Calculated properties

HSE06 run on hexagonal Co3La3Sb [#176] (remark: doubtful: it includes the strain energy of another functional's geometry) finished: enthalpy of formation = -0.4 eV per atom
optPBE-vdW run on trigonal Cu2ScYO4 [#164] (remark: doubtful: it includes the strain energy of another functional's geometry) finished: enthalpy of formation = -2.6 eV per atom
PBEsol run on monoclinic Zr5YN6 [#12] finished: enthalpy of formation = -1.9 eV per atom
PET-OMAD-S (machine-learned potential) run on rhombohedral Sn2InAu [#160] (remark: doubtful: it relaxed to a cell whose proportions differ from the given one's by over 8%) finished: enthalpy of formation = -0.1 eV per atom
PBEsol run on tetragonal ZnPt2Rh [#139] finished: enthalpy of formation = -0.2 eV per atom
r2SCAN run on tetragonal AlInSc2C [#123] finished: enthalpy of formation = -0.6 eV per atom
r²SCAN+D3(BJ) run on hexagonal CuY3Mg3Ge2 [#189] finished: enthalpy of formation = -0.7 eV per atom
SevenNet-l3i5 (machine-learned potential) run on Co2InSn2Pb [Cmmm] finished: enthalpy of formation = 0.0 eV per atom
vdW-DF3-opt2 run on orthorhombic Zn2HgTe3 [#44] finished: enthalpy of formation = -0.3 eV per atom
rVV10 run on Ba2AgO3 [Immm] (remark: doubtful: it includes the strain energy of another functional's geometry) finished: enthalpy of formation = -2.1 eV per atom
PBEsol run on monoclinic Ga2IrSr2 [#12] finished: enthalpy of formation = -0.5 eV per atom
HSE06 run on orthorhombic ordered Ta0.5Nb1.5Au [#74] finished: enthalpy of formation = -0.1 eV per atom
PET-MAD-S 1.6 (machine-learned potential) run on rhombohedral Al2PtCa [#160] finished: enthalpy of formation = -0.8 eV per atom
LAK run on kyanite (Al2SiO5) [#2] (remark: doubtful: it includes the strain energy of another functional's geometry) finished: enthalpy of formation = -3.2 eV per atom [experiment: formation enthalpy -2581.1 kJ/mol, or -3.3439 eV/atom (kyanite, 298.15 K)]
SevenNet-l3i5 (machine-learned potential) run on rhombohedral CrCuS2 [#160] finished: enthalpy of formation = -0.5 eV per atom
HSE06 run on tetragonal Bi2PdY [#129] (remark: doubtful: it includes the strain energy of another functional's geometry) finished: enthalpy of formation = -0.8 eV per atom
SevenNet-l3i5 (machine-learned potential) run on Mn2FeNi [I-4m2] (remark: doubtful: it relaxed to a cell whose proportions differ from the given one's by over 8%) finished: enthalpy of formation = 0.0 eV per atom
SevenNet-0 (machine-learned potential) run on FeIr2Co4 [Amm2] finished: enthalpy of formation = 0.0 eV per atom
BEEF-vdW run on tetragonal ordered Ba0.5Sr1.5Zn [#99] (remark: doubtful: it includes the strain energy of another functional's geometry) finished: enthalpy of formation = -0.2 eV per atom
optB88-vdW run on monoclinic ordered Hf0.75Zr0.25Cl2 [#8] (remark: doubtful: it includes the strain energy of another functional's geometry) finished: enthalpy of formation = -1.8 eV per atom
PET-MAD-S 1.6 (machine-learned potential) run on tetragonal RhLaNP [#129] finished: enthalpy of formation = -1.4 eV per atom
PET-OMAD-S (machine-learned potential) run on orthorhombic Al2GaAs3 [#31] finished: enthalpy of formation = -0.4 eV per atom
mBEEF run on monoclinic ZrCu2Na2S4 [#12] (remark: doubtful: it includes the strain energy of another functional's geometry) finished: enthalpy of formation = -1.2 eV per atom
PBEsol run on TiTa2Mo6 [P-31m] finished: enthalpy of formation = -0.1 eV per atom